First-principles data

compound	symmetry	system	method	remark	result
NiCu	Cmmm	-	DFT (LDA)	-	average Fermi velocity 3.181 10⁵ m/s
simple cubic elemental bismuth	Pm-3m	-	RPBE	doubtful	average Fermi velocity 15.89 10⁵ m/s
HfN (hafnium(III) nitride)	F-43m	-	DFT-PBEsol	doubtful	average Fermi velocity 7.456 10⁵ m/s
HfZrSi<sub>2</sub>	Cmmm	-	DFT-PBE	doubtful	average Fermi velocity 4.366 10⁵ m/s
NaPb	P4/mmm	-	LDA+SOC	doubtful	average Fermi velocity 8.158 10⁵ m/s
NaTiNBr	R3m	-	DFT-r2SCAN	-	average Fermi velocity 2.530 10⁵ m/s; largest local magnetic moment (spin contribution) 0.867 Bohr magnetons
InVNAs	P3m1	-	DFT (LDA)	doubtful	average Fermi velocity 3.392 10⁵ m/s
hcp Ir	P63/mmc	-3% biaxial strain in the (11-20) plane	DFT-PBEsol	doubtful	average Fermi velocity 4.963 10⁵ m/s
delta-niobium(III) nitride	-	-	DFT-PBE	doubtful	average Fermi velocity 8.174 10⁵ m/s
MnFeCo2	P2/m	+1% uniaxial strain along [100]	DFT-PBE	-	average Fermi velocity 2.722 10⁵ m/s; spin polarization near the Fermi level -6.60 %; largest local magnetic moment (spin contribution) 2.658 Bohr magnetons; ΔE vs. the undeformed cell 0.851 meV atom⁻¹; σ<sub>uniaxial</sub> (tensile > 0) 2.453 GPa
TaTiCN	P3m1	-	optB88-vdW	doubtful	average Fermi velocity 3.840 10⁵ m/s
InGaAs<sub>2</sub>	R-3m	-	vdW-DF-cx	doubtful	average Fermi velocity 7.569 10⁵ m/s
Bi3Ge	Cm	-	AM05	doubtful	average Fermi velocity 9.063 10⁵ m/s
AuGaSe<sub>2</sub>	P3m1	-	DFT-PBEsol	doubtful	average Fermi velocity 2.902 10⁵ m/s
MnSnNSb	P3m1	-	DFT-PBEsol	-	average Fermi velocity 3.509 10⁵ m/s; largest local magnetic moment (spin contribution) 3.011 Bohr magnetons
rock-salt tantalum(III) nitride	-	-	DFT-PBE	-	average Fermi velocity 10.30 10⁵ m/s